| formula | space group | system | method | result | experiment |
|---|---|---|---|---|---|
| Ba2PCl | R-3m | - | r2SCAN+rVV10 | ρ 4.07 g/cm3; decomposition energy ΔE_d (compound minus competing phases) -36 meV per atom; atomisation energy per atom 4.32 eV atom⁻¹ | density 4.01 g/cm³ (anti-α-NaFeO2 type) |
| hafnium zinc nitride (Hf3ZnN) | Cmcm | - | r2SCAN+rVV10 | V/N 16.1 Å^3/atom | - |
| zinc gallium tin phosphide (ZnGaSnP3) | Cc | - | HSE06 | calculated VBM–CBM gap 1.86 eV | - |
| Sr2Pd2In intermetallic | C2/c | - | r²SCAN | solar absorptance α_s (flat surface) 39 %; −Re(ε)/Im(ε) at a wavelength of 633 nm 0.55; R at 633 nm 61 %; daylight transmittance at a film thickness of 10 nm 40 %; ΔR between polarizations at 633 nm 22 points; ω_p,mid/ω_p,max (principal values) 0.65 | - |
| La2O2(CN2) | Fmm2 | - | HSE06 | calculated direct gap E_g^dir 4.07 eV | - |
| europium gadolinium aluminum oxide (EuGdAlO4) | I4mm | - | r²SCAN | ρ 7.98 g/cm3; decomposition energy ΔE_d (compound minus competing phases) 5 meV per atom; atomisation energy per atom 6.44 eV atom⁻¹; electronic density of states at the Fermi level N(E_F) 0.07 per eV per atom | - |
| titanium tantalum sulfide (TiTa2S6) | P-31m | - | r2SCAN+rVV10 | solar absorptance α_s (flat surface) 60 %; −Re(ε)/Im(ε) at a wavelength of 633 nm 0.00; R at 633 nm 40 % | - |
| LuTeI | Cmcm | - | r²SCAN | high-frequency dielectric constant ε_∞ (r2SCAN) 5.55 | - |
| Ba5Ac2Nb16O40 | P2/m | wavelength: 555, thickness: 200 | r²SCAN | yellowness (b*) 3; C* 8; solar absorptance α_s (flat surface) 69 %; daylight transmittance at a film thickness of 200 nm 3 %; hyperbolic bandwidth 0.00 eV; ΔR between polarizations at 555 nm 10 points | - |
| barium hafnium zirconium oxide (Ba2HfZrO6) | P4/mmm | - | r2SCAN, of the electrons alone, at long wavelengths | refractive index 2.101; birefringence 0.000 | - |
| CaGeTe2 | Fd-3m | - | r2SCAN+rVV10 | conduction-band effective mass 0.44 m0 | - |
| cobalt phosphide (Co2P) | Fm-3m | - | r²SCAN | room-temperature resistivity 4.6 micro-ohm cm | - |
| lead magnesium niobium oxide (Pb3MgNb2O9) | P-3m1 | - | r²SCAN | formation enthalpy -2.29 eV atom⁻¹ | - |
| sodium lithium vanadium oxide (NaLiV2O6) | R3 | - | r²SCAN | ρ 3.71 g/cm3; decomposition energy ΔE_d (compound minus competing phases) 70 meV per atom; atomisation energy per atom 5.36 eV atom⁻¹ | - |
| cesium bismuth chloride (Cs3BiCl6) | Fm-3m | - | r2SCAN, of the electrons alone | birefringence 0.000; refractive index 1.633 | Cs3BiCl6 (C2/c): refractive index 1.754 (at 589 nm, greatest principal value) |
| sodium strontium lanthanum bromide (NaSrLaBr6) | P3 | - | DD-r2SCANH with spin-orbit coupling | calculated VBM–CBM gap 6.15 eV | - |
| BiHB2O5 | P1 | - | r²SCAN | net spin moment 0.00 μB/atom | - |
| Ca3PbSn2 | Cmcm | - | r²SCAN | formation enthalpy -0.72 eV atom⁻¹ | - |
| KLiTe | P-6m2 | carriers: holes | PBEsol, with HSE06's band energies | acoustic-phonon share of the hole resistivity (ρ_ac/ρ) 5 %; hole DOS effective mass from the HSE06 band structure 1.03 m0 | - |
| TiNb2Cd intermetallic | F-43m | - | anisotropic Eliashberg theory in PBEsol | superconducting transition temperature from anisotropic Eliashberg theory 5.3 K | - |
| Na2MnSbCl | P4/nmm | - | r2SCAN+rVV10 | V/N 24.1 Å^3/atom | - |
| palladium gold thallium selenide (Pd3AuTl2Se) | R-3m | - | r2SCAN+rVV10 | V/N 19.7 Å^3/atom | - |
| cadmium chloride (Cd2Cl3) | C2/m | - | derived from perturbation theory for the dielectric response (r2SCAN) | in-plane birefringence Δn 0.032 | - |
| indium iodide (InI) | Pm-3m | - | r2SCAN+rVV10 | ρ 5.57 g/cm3; atomisation energy per atom 2.51 eV atom⁻¹ | InI (Cmcm): density 5310 kg/m³, cohesive energy 2.35 eV per atom |